First-principles data

AgCuS in Cmcm, (010) surface, 6.7 Å film / SevenNet-l3i5 (machine-learned potential) / surface energy 0.27 J/m2
ScNbSi2 in Pmn21, (100) surface, 3.7 Å film / DFT-PBE / surface energy 1.76 J/m2
(100)-oriented PtNiGeSi surface in Pmn21, no. 31, 5.3 Å film / DFT-PBEsol / surface energy 1.62 J/m2
(001)-oriented eta-AuSn4 surface in Ccce, no. 68, 13.3 Å film / DFT-PBEsol / surface energy 0.72 J/m2
(11-20)-oriented Al3B2P2As3 surface in R3m, no. 160, 3.7 Å film / DFT-PBE / surface energy 0.51 J/m2
calcium magnesium silicide (CaMgSi) in Pnma, no. 62, (010) surface plane, 4.4 Å film / revPBE+D3(BJ) (remark: doubtful: it includes the strain energy of another functional's geometry) / surface energy 1.32 J/m2
(100)-oriented α-cadmium sulphate surface, 6.5 Å film / DFT-PBEsol / surface energy 0.38 J/m2
(100)-oriented theta-Al2Cu surface in I4/mcm, no. 140, 8.9 Å film / DFT (LDA) / surface energy 1.61 J/m2